Calculated properties

r²SCAN ΔSCF on HSE06 geometries predicts that an O atom (bonded to 2 Si at 1.62 Å with an angle of 116°; 3.7 Å from the defect's centre; 1.7 Å into the amorphous SiO2 from the interface) at an O vacancy (charge +2; 0.6 Å into the amorphous SiO2 from the interface) in a stack of o-phase Hf0.5Zr0.5O2(100) on an amorphous SiO2 layer (remark: atoms' shifts narrowly missed their lab check; one small model of the interface; the alloy is an ordered stand-in; includes a wider rearrangement of the stack; atoms move off their sites; includes this model's interface dipole) has an O 1s XPS shift relative to the mean line of pristine orthorhombic Hf0.5Zr0.5O2 of 2.11 eV.

DFT (r2SCAN) predicts that S on O's site in rutile SnO2 in P42/mnm (in its lowest form at each charge) (remark: not checked against measurements) has a minimum principal component of the elastic dipole tensor for q = 0 (positive = expansive) of 4.9 eV, a middle principal value of the elastic dipole tensor P_ij at q = 0 (positive = expands the crystal) of 17.7 eV and a largest principal value of the elastic dipole tensor in charge state 0 (positive for lattice expansion) of 27.8 eV.

r²SCAN on r²SCAN+rVV10 geometries gives a C atom (in CF2; bonded to 2 F, and to N of the surface) of reacted CF4 (split into CF2 (on N) and 2 × F (on Si)) on bare (0001)-oriented β-Si3N4 surface (0.67 nm⁻² coverage) (remark: the surface is metastable, as it has a lower form; other products may be lower; less sure, as electrons probably drifted into a level that the hole pulls down) a C Bader charge (core-hole state, incl. hole charge) of 0.87 e and a number of electrons gained by the adsorbate on core-hole formation from Bader analysis, which overestimates the charge transfer of 1.51.

HSE06 on r²SCAN+rVV10 geometries gives WSe2 (2H polytype, P63/mmc) containing 6.7×10²⁰ Sb atoms per cm³ on 2.08% of its Se lattice sites (neutral dopants periodically arranged in the layered bulk, cell fixed to the undoped r2SCAN+rVV10 one, spin-orbit interaction omitted) (remark: not checked against measurements) a distance of the Fermi level below the top of the valence band when as many holes are added to the undoped host's rigid bands of 0.295 eV and a DOS at the Fermi level in the rigid-band approximation (undoped host, same hole density) of 5.2e+21 per eV per cm³.

B3LYP-D4/C-PCM predicts that the fourth transition state in the aqueous cleavage of the Si-Si bond of SiF3-Si(SiH3)2GeH3 (a cluster model of SiGe) by OH⁻ (3 further explicit waters, etchant at 1 mol/L, associative path; at this point: H transfer) has a length of the Si–Si bond to the leaving group of 4.112 Å and a modulus of the imaginary frequency ω_i of 1039 cm-1.

HSE06+D3(BJ)//r²SCAN+rVV10 predicts that an adsorbed Zn2 cluster on the basal plane of monolayer 1T-HfS2 (unreacted with the surface) (remark: the same calculation in r2SCAN+rVV10 missed its lab check; the program warned about an electronic state) has an energy change on going from the flat-lying to the heaped or upright form of 0.05 eV.

RPBE gives Co diffusion in bulk Ir (remark: the same calculation in r2SCAN missed its lab check) an activation enthalpy of diffusion, including any defect formation enthalpy of 3.81 eV.

DFT (r2SCAN) gives an O atom (neighbours Ga at 1.87 Å (which has 4 O), In at 2.18 Å (5 O), In at 2.26 Å (3 O), In at 2.34 Å (6 O); 2.45 Å from the defect) at an O vacancy (charge 0; the missing O was bonded to 2 In and 1 Ga; nearest metals In at 1.4 Å, Ga at 1.8 Å, In at 2.9 Å, In at 3.3 Å and Zn at 3.5 Å) in a-InGaZnO (In:Ga:Zn = 3:1:1) (remark: such values missed their lab check; a learned potential made the glass; includes a lasting rearrangement of the glass) a ¹⁷O quadrupole coupling constant (C_Q) of 2.74 MHz and an asymmetry η_Q of the quadrupole coupling tensor of 0.59.

r²SCAN+rVV10 predicts that the reaction Si-O + H2 → Si-H + H-O of one molecule with one Si-O bond in amorphous MgSiO3 network (at one 1.62 Å bond picked for a low product, with the attacked Si bonded to 4 O, and the leaving O to 1 Si and 2 Mg at angles of 91° and 170° to the bond, before the molecule comes) (remark: a learned potential made the glass) has a q_Bader(attacked Si) of 3.21 e and a Bader charge on the leaving O atom of -1.64 e.

rev-vdW-DF2 gives Cl on TaSi2(10-12), Si-terminated and precovered with 7.9 Cl adatoms/nm² (supercell area of 1.53 nm²) (remark: this method missed its lab check on clean surfaces; the surface itself rearranges; the layer rearranges into a lower form than its reference; the layer has a lower arrangement that the search missed; may include a further rebuilding of the surface) an adsorption energy, with more negative values meaning stronger binding of -2.91 eV and a ΔE_ads relative to the clean surface (positive = weaker adsorption) of 0.71 eV.

rev-vdW-DF2 gives SiH3SiH2SiH2 adsorbed on Si-terminated MnP-type RhSi(011) (axes b < a < c) precovered with 10.1 F per nm² (1.58 nm² cell) (remark: the surface itself rearranges; the layer has a lower arrangement that the search missed; may include a further rebuilding of the surface) a net Bader charge of the adsorbate of 0.68 e, an adsorption-induced work function change of -0.71 eV and a maximum harmonic vibrational wavenumber of the adsorbate of 2209 cm-1.

PBEsol on rescaled r²SCAN geometries predicts that an unsupported nanowire of diameter 0.43 nm with its axis along [001], made of orthorhombic PdSi in Pnma, orthorhombic (Pd3Si3 per period, 6 atoms in total) (remark: not checked against measurements; partly reconstructed from the ideal cut) has an excess energy with respect to bulk at 0 K of 1.521 eV/atom and a (E − E_bulk)/A at 0 K (A the nominal surface area) of 1.79 J/m².

hybrid DFT (HSE06) predicts that a Ge–F defect pair (Ge_Y–F_O) in cubic Y2O3 in Ia-3, cubic (ground-state structure at each charge state q) (remark: not checked against measurements) has a minimum principal component of the elastic dipole tensor for q = 0 (positive = expansive) of 3.4 eV, a middle principal value of the elastic dipole tensor P_ij at q = 0 (positive = expands the crystal) of 4.1 eV and a largest principal value of the elastic dipole tensor in charge state 0 (positive for lattice expansion) of 7.3 eV.

r²SCAN ΔSCF on r²SCAN+rVV10 geometries gives an O atom (in C5H14OSbSeSi; bonded to C and Sb; accepting an H bond from O) of the adsorbed product of the step O-Sb(OEt)2* + Se(SiMe3)2 → O-Sb(OEt)(Se(SiMe3))* + SiMe3(OEt) (earlier: Sb(OEt)3 binds at O-H and loses OEt as EtOH) on α-cristobalite SiO2(101) with 4.9 single silanols per nm² (coverage 0.61 per nm²) (remark: not checked against measurements; the product may have lower forms; less sure, as electrons probably drifted into a level that the hole pulls down) a core-level O 1s binding-energy shift (relative to O bonded to C and Sb in gaseous Sb(OEt)3) of 0.19 eV and a final-state (screening) part of the O 1s shift (relative to O bonded to C and Sb in gaseous Sb(OEt)3) of -0.79 eV.

DFT (r2SCAN) gives B1-phase ZnO with Sn occupying 4.17% of the cation sites and 4.17% of the cation sites vacant for charge compensation (fully relaxed, single Zn44Sn2O48 SQS) (remark: not checked against measurements) a unit-cell dimension a of 4.281 Å.

HSE06+D3(BJ) predicts that interstitial O near the interface of amorphous HfO2 on monolayer WSe2 (0.2 Å into the monolayer WSe2 from interface 1, bonded to 1 Hf + 1 Se at charge 0, bonded to 3 Hf at charge -2) (remark: one site in one model; one charge is only metastable; the defect moves or rebonds away from this site; not converged with the cell's size; its depth differs with its charge; this method missed its lab check) has a CTL (0/-2) referenced to the VBM of single-layer WSe2 of -0.07 eV, an ε(0/-2) below the CBM of monolayer WSe2 of 1.82 eV, a trap energy E_T − E_V for the 0/-2 transition, with respect to the a-HfO2 valence band of 2.30 eV, a trap depth below the conduction band of amorphous HfO2, 0/-2 transition of 3.26 eV, a CTL (-1/-2) referenced to the VBM of single-layer WSe2 of -1.29 eV and an ε(-1/-2) below the CBM of monolayer WSe2 of 3.03 eV.

r²SCAN with semicore states predicts that an In atom (bonded to 5 O at 2.03 to 2.50 Å) in a-InGaZnO (In:Ga:Zn = 5:1:6) (defect-free quenched configuration #6) (remark: such values missed their lab check, which had only other elements; a learned potential made the glass) has a QCC C_Q for In-115 of 287 MHz.

transition-state theory on r²SCAN+rVV10 predicts that the reaction Na-O + H2 → Na-H + H-O of one molecule with one Na-O bond in amorphous Na2Si2O5 network (at one 2.34 Å bond picked for a low transition state and for a low product, with the attacked Na bonded to 4 O, and the leaving O to 1 Si and 3 Na at angles of 101°, 104° and 135° to the bond) (remark: not checked against measurements; a learned potential made the glass; other bonds change too; the search is unsure in glasses with a metal; the attacked bond doesn't fully break; no tunnelling or back reaction) has a log10(k/s⁻¹) at 400 °C, with the molecule already next to the bond of 3.9, a log10 per-bond rate (s⁻¹, equilibrated with 1 bar of gas, 400 °C) of -1.0, a log10(k/s⁻¹) at 900 °C, with the molecule already next to the bond of 7.2 and a log10 per-bond rate (s⁻¹, equilibrated with 1 bar of gas, 900 °C) of 2.2.

binary-encounter-Bethe (BEB) theory on Hartree-Fock orbitals with an ωB97M-V threshold gives gaseous SbCl2(NHMe) (name: dichloro(methylamido)antimony) (remark: this method missed its lab check) a peak electron-impact TICS of 15.4 Å².

ωB97M-V//ωB97X-D3(BJ) gives the product complex for the gas-phase ligand-exchange reaction In(CH3)2F + Al(CH3)3 → In(CH3)3 + Al(CH3)2F (spin multiplicity 1) (remark: not checked against measurements) a 298 K enthalpy referenced to the isolated reactants of -162.8 kJ/mol.

RPBE-D3//r²SCAN+rVV10 predicts that CoCp(CO)2 adsorbed on aminated monoclinic HfO2(001), with 3.8 bridging NH2 and 3.8 bridging OH per nm² (coverage 0.95 per nm², reacted: CoC7H7NO2 (with NH2 from the surface, on Hf)) (remark: not checked against measurements; the surface is metastable, as it has a lower form; other products may be lower) has a reaction energy for chemisorption from the gas, with reaction at the surface (negative = exothermic) of -0.22 eV.

rev-vdW-DF2 predicts that the reaction SiH3Cl* → SiH3* + Cl* on Ni/Si-terminated NiSi(111) precovered with 1.9 Me-amd per nm² (1.54 nm² cell, Me-amd: N,N'-dimethylacetamidinate) (remark: this method missed its lab check on clean surfaces' barriers; the saddle has no imaginary mode on a rigid slab; the layer rearranges into a higher form than its reference, and a lower one may exist; the search may have missed a lower arrangement of the layer; a lower path, on which other bonds change too, may exist; the barrier may be too low, as DFT didn't follow the whole path; getting through the layer probably has a higher barrier) has an E_TS − E(gas-phase reactant) of 0.02 eV.

DFT (LDA) predicts that Y-doped ferroelectric orthorhombic HfO2 (Pca2_1) with 12.5% of the cations substituted, the dopants clustered on neighboring sites and charge-compensating vacancies on 3.12% of the O sites (Hf28Y4O62 cell at zero stress, coherent polarization reversal along the Pbcm pathway, O ions moving across the cation planes) (remark: not checked against measurements) has a ferroelectric switching barrier of 176.8 meV per formula unit, an energy of the switched state referenced to the as-built state, dopants staying on the same sites of 13.3 meV per formula unit and a half the switched polarization along c of 71.9 μC/cm².

r²SCAN+rVV10//rev-vdW-DF2 gives Mo(N(CH3)2)4 adsorbed on Si-terminated tetragonal MoSi2(112) precovered with 3.6 N(CH3)2 per nm² (supercell area of 1.65 nm²) (remark: the same calculation in rev-vdW-DF2 missed its lab check on clean surfaces; an adsorbed state may be short-lived; it binds differently on the clean surface) a ΔE_ads relative to the clean surface (positive = weaker adsorption) of 2.61 eV.

RPBE//rev-vdW-DF2 predicts that CH3CH(CH3)O* → CH3C(CH3)O* + H* on Si/Ti-terminated Ti5Si3(0001) (remark: the program warned about an electronic state; the barrier may be too low, as DFT didn't follow the whole path) has a forward activation barrier from the adsorbed reactant of 1.12 eV.

RPBE//rev-vdW-DF2 predicts that the reaction Ni(acac)2(g) → Ni(s) + 3 C2H4(g) + 4 CO(g) + H2(g) (acac: acetylacetonate) (remark: this method missed its lab check, putting depositions too far uphill) has an electronic energy of reaction of 5.30 eV, a ΔG_rxn (200 °C, each gas at 1 bar) of -0.63 eV, a ΔG_rxn (300 °C, each gas at 1 bar) of -1.72 eV and a ΔG_rxn (400 °C, each gas at 1 bar) of -2.79 eV.

r²SCAN+rVV10 predicts that the etch step CHF3(g) → CHF2 (on 2 Ru) + F (on 1 Ru) (CHF3 breaking its C-F bond) on bare ruthenium (0001) facet (1.01 nm² supercell) (remark: not checked against measurements) has an E_ads before reaction (negative = bound) of -0.28 eV and a reaction energy relative to the separated reactants of -0.80 eV.

r²SCAN ΔSCF on HSE06 geometries predicts that an Al atom (bonded to 4 O at 1.82 to 2.09 Å and 1 Zn at 2.77 Å; 1.9 Å from the defect's centre; 0.1 Å into the amorphous InGaZn4O7 from the interface) at an O vacancy (charge 0; 0.1 Å into the amorphous Al2O3 from the interface) in a stack of amorphous Al2O3/amorphous InGaZn4O7 heterostructure (remark: atoms' shifts narrowly missed their lab check; one small model of the interface; includes a wider rearrangement of the stack; the frozen core made Al's shifts 12% off in test molecules; includes this model's interface dipole) has an aluminum 2p binding energy minus its average over the interior of the amorphous Al2O3 lacking the defect of -0.35 eV.

hybrid DFT (HSE06) predicts that interstitial O near the GeO2/Ge(001) interface (3.8 Å into the Ge from interface 1, bonded to 2 Ge at charge 0, Fermi level at the VBM of Ge, against O2 molecules) (remark: one site in one model; not converged with the cell's size; not checked against measurements) has an E_form(q = 0) of -1.61 eV.

hybrid DFT (HSE06) gives an O–Si defect pair (O_i–Si_C) in 4H-SiC (C(h) site, total magnetization 1 μ_B (q = -1) and 0 μ_B (q = -2)) (remark: one charge is never the lowest (negative U); such values missed their lab check) a full width at half maximum of the emission band at 0 K for hole capture at charge -2 of 0.41 eV.

RPBE on rescaled rev-vdW-DF2 geometries gives S out-diffusion at the Ta(110) surface (S areal density 1.6 nm⁻², from the energetically preferred site 2.15–4.3 Å below the surface to that in the top 2.15 Å) (remark: not checked against measurements; the saddle leads to a state with a displaced host atom) an overall barrier height excluding zero-point energy of 1.56 eV.

r²SCAN+rVV10 predicts that the reaction Al-O + HF → Al-F + H-O of one molecule with one Al-O bond in amorphous MgAl2O4 network (single reactive Al–O bond (1.76 Å, chosen for low TS energy), attacked Al coordinated to 4 O, leaving O coordinated to 2 Al and 1 Mg, making 109° and 151° with the bond, in the post-reaction structure) (remark: a learned potential made the glass; other bonds change too; the attacked bond doesn't fully break) has a q_Bader(attacked Al) of 2.52 e, a Bader charge on the leaving O atom of -1.55 e, a q_Bader(F of the molecule) of -0.88 e and a Bader charge on the transferred H atom of 0.63 e.